Computed values

formula & system & theory & remark & result \\
\hline
N-doped ZnSe (F-43m, 3.4×10²⁰ cm⁻³, 1.56% of Se sites substituted) & periodic array of neutral dopants, at the undoped r2SCAN lattice, no spin-orbit coupling & DFT (r2SCAN) & not checked against measurements & energy shift of the top of the valence band on doping, with the cores of the host atoms lined up 0.015 eV; Bloch character retained by the valence band edge 97 %; N share of the VB edge 1.9 %; doping-induced conduction band edge shift (aligned at the host cores) -0.060 eV; band-unfolding weight of the CBM state 97 %; N character at the bottom of the conduction band 1.5 % \\
C-doped cubic BN (F-43m) with 1.56% of the N sites substituted (1.3×10²¹ cm⁻³) & periodic array of neutral dopants, at the undoped r2SCAN lattice, site symmetry 3m, no spin-orbit coupling & TASK on r2SCAN geometries & not checked against measurements; another form is close in energy, and other methods may prefer it & energy shift of the top of the valence band on doping, with the cores of the host atoms lined up 0.111 eV; Bloch character retained by the valence band edge 77 %; C share of the VB edge 7.0 %; VB edge exchange splitting (minority spin minus majority spin) -0.092 eV; doping-induced conduction band edge shift (aligned at the host cores) 0.041 eV; band-unfolding weight of the CBM state 100 % \\
Cl-doped InAs (F-43m, 5.6×10²⁰ cm⁻³, 3.12% of As sites substituted) & periodic array of neutral dopants, at the undoped r2SCAN+rVV10 lattice, site symmetry mm2, no spin-orbit coupling & LAK on r2SCAN geometries & not checked against measurements; the host is distorted throughout the cell & energy shift of the top of the valence band on doping, with the cores of the host atoms lined up -0.046 eV; Bloch character retained by the valence band edge 87 %; Cl share of the VB edge 0.7 %; doping-induced conduction band edge shift (aligned at the host cores) 0.218 eV; band-unfolding weight of the CBM state 71 %; Cl character at the bottom of the conduction band 0.7 % \\
2H-WSe₂ (P63/mmc) with a substitutional Br_Se density of 6.7×10²⁰ cm⁻³ (2.08% of the Se sublattice) & bulk layered crystal, periodic array of neutral dopants, at the undoped r2SCAN+rVV10 lattice, no spin-orbit coupling & LAK on r2SCAN+rVV10 geometries & not checked against measurements & energy shift of the top of the valence band on doping, with the cores of the host atoms lined up -0.029 eV; Bloch character retained by the valence band edge 99 %; Br share of the VB edge 0.2 %; VB edge exchange splitting (minority spin minus majority spin) 0.008 eV; doping-induced conduction band edge shift (aligned at the host cores) -0.073 eV; band-unfolding weight of the CBM state 94 % \\
ZnTe (F-43m) with Br on 6.25% of the Te sites (1.1×10²¹ cm⁻³) & periodic array of neutral dopants, at the undoped r2SCAN+rVV10 lattice, no spin-orbit coupling & DFT (r2SCAN) & not checked against measurements & energy shift of the top of the valence band on doping, with the cores of the host atoms lined up -0.132 eV; Bloch character retained by the valence band edge 93 %; Br share of the VB edge 1.2 %; doping-induced conduction band edge shift (aligned at the host cores) -0.294 eV; band-unfolding weight of the CBM state 89 %; Br character at the bottom of the conduction band 3.4 % \\
Si-doped InSb (F-43m, 9.0×10²⁰ cm⁻³, 6.25% of In sites substituted) & periodic array of neutral dopants, at the undoped r2SCAN+rVV10 lattice, no spin-orbit coupling & LAK on r2SCAN geometries & not checked against measurements & energy shift of the top of the valence band on doping, with the cores of the host atoms lined up -0.090 eV; Bloch character retained by the valence band edge 96 %; Si share of the VB edge 0.5 %; doping-induced conduction band edge shift (aligned at the host cores) -0.265 eV; band-unfolding weight of the CBM state 91 %; Si character at the bottom of the conduction band 4.4 % \\
2H-WS₂ (P63/mmc) with a substitutional Se_S density of 7.7×10²⁰ cm⁻³ (2.08% of the S sublattice) & bulk layered crystal, periodic array of neutral dopants, at the undoped r2SCAN+rVV10 lattice, no spin-orbit coupling & TASK on r2SCAN+rVV10 geometries & not checked against measurements & energy shift of the top of the valence band on doping, with the cores of the host atoms lined up -0.001 eV; Bloch character retained by the valence band edge 100 %; Se share of the VB edge 0.5 %; doping-induced conduction band edge shift (aligned at the host cores) -0.011 eV; band-unfolding weight of the CBM state 99 %; Se character at the bottom of the conduction band 1.3 % \\
2H-MoS₂ (P63/mmc) with a substitutional Br_S density of 7.7×10²⁰ cm⁻³ (2.08% of the S sublattice) & bulk layered crystal, periodic array of neutral dopants, at the undoped r2SCAN+rVV10 lattice, site symmetry 3m, no spin-orbit coupling & LAK on r2SCAN+rVV10 geometries & not checked against measurements; another form is close in energy, and other methods may prefer it & energy shift of the top of the valence band on doping, with the cores of the host atoms lined up -0.021 eV; Bloch character retained by the valence band edge 99 %; Br share of the VB edge 0.2 %; VB edge exchange splitting (minority spin minus majority spin) 0.037 eV; doping-induced conduction band edge shift (aligned at the host cores) -0.069 eV; band-unfolding weight of the CBM state 85 % \\
heavily Cd-doped GaAlAs₂ (P-4m2) with 6.25% substitution on the Ga sublattice (6.8×10²⁰ cm⁻³) & ordered alloy, periodic array of neutral dopants, at the undoped r2SCAN lattice, no spin-orbit coupling & LAK on r2SCAN geometries & not checked against measurements & energy shift of the top of the valence band on doping, with the cores of the host atoms lined up 0.122 eV; Bloch character retained by the valence band edge 90 %; Cd share of the VB edge 4.0 %; doping-induced conduction band edge shift (aligned at the host cores) 0.058 eV; band-unfolding weight of the CBM state 84 %; Cd character at the bottom of the conduction band 0.3 % \\
V-doped SiGe (F-43m, 3.7×10²⁰ cm⁻³, 1.56% of Ge sites substituted) & ordered alloy, periodic array of neutral dopants, at the undoped r2SCAN lattice, no spin-orbit coupling & TASK on r2SCAN geometries & not checked against measurements & energy shift of the top of the valence band on doping, with the cores of the host atoms lined up -0.019 eV; Bloch character retained by the valence band edge 91 %; V share of the VB edge 6.3 %; VB edge exchange splitting (minority spin minus majority spin) 0.114 eV; doping-induced conduction band edge shift (aligned at the host cores) 0.037 eV; band-unfolding weight of the CBM state 91 % \\
MgZnO₂ (Pmc21) with 6.25% of the Mg sites occupied by Ce (1.3×10²¹ cm⁻³) & ordered alloy, periodic array of neutral dopants, at the undoped r2SCAN lattice, no spin-orbit coupling & LAK on r2SCAN geometries & not checked against measurements & energy shift of the top of the valence band on doping, with the cores of the host atoms lined up -0.050 eV; Bloch character retained by the valence band edge 93 %; Ce share of the VB edge 0.2 %; VB edge exchange splitting (minority spin minus majority spin) 0.000 eV; doping-induced conduction band edge shift (aligned at the host cores) -0.007 eV; band-unfolding weight of the CBM state 93 % \\